With ωB97X-D3(BJ), we obtain for the gas-phase proton-transfer reaction SiH(OCH3)3 + H2 → SiH2(OCH3)2 + CH3OH a Si-O distance (reacting bond in the first reactant) of 1.63 Å, a Si-O Mayer bond order (reacting bond in the first reactant) of 1.19, a Hirshfeld charge on the Si in the first reactant of 0.50 e, a H-H distance (reacting bond in the second reactant) of 0.76 Å and a H-H Mayer bond order (reacting bond in the second reactant) of 1.00.

Calculations on the second transition state in the aqueous cleavage of the Si-O bond of Si(NH2)3-OSiH3 (a cluster model of silicon oxynitride) by H3PO4 with H3O⁺ (3 further explicit waters, etchant at 1 mol/L, its parts already together, associative path; at this point: 2 H transfers) with B3LYP-D4/C-PCM yield a Si-O distance (bond to the leaving group) of 1.627 Å and a magnitude of the imaginary frequency of 424 cm-1.